{"formula": "Ni(dmap)2 adsorbed on Ni(111)", "case": "dmap: 1-dimethylamino-2-propoxide", "xc": "r2SCAN+rVV10//rev-vdW-DF2", "remark": "the same calculation in rev-vdW-DF2 missed its lab check on binding energies", "harmonic-oscillator adsorption free energy at 10 Pa, 200 °C [eV]": -1.61, "harmonic-oscillator adsorption free energy at 10 Pa, 300 °C [eV]": -1.32, "harmonic-oscillator adsorption free energy at 10 Pa, 400 °C [eV]": -1.03}
{"formula": "gas-phase electron-impact dissociative ionization MoClBr3 + e⁻ → Cl⁺ + MoBr3 + 2e⁻", "xc": "CCSD(T)//ωB97X-D3(BJ)", "remark": "not checked against measurements; some of this molecule's thresholds have a large triples correction", "0 K thermochemical threshold energy [eV]": 16.30}
{"formula": "reactant complex of the gas-phase reaction Hf(CH3)2Cp2 + Si(OH)(OSiH3)3 → Hf(CH3)Cp2(OH) + Si(CH3)(OSiH3)3", "case": "singlet; second reactant: a molecular model of a lone silanol; surface modeled: silica", "xc": "PBE0-D3(BJ)//ωB97X-D3(BJ)", "remark": "not checked against measurements", "H − H(separated reactants) at 298 K [kJ/mol]": -32.3}
{"formula": "sinoite (Si2ON2)", "case": "Ti substitutional on Si", "xc": "DD-RSH-CAM", "remark": "this charge state isn't settled", "minimum Ti–N interatomic distance in charge state -3 [Å]": 1.99, "titanium displacement from the lattice site in the -3 charge state [Å]": 0.49}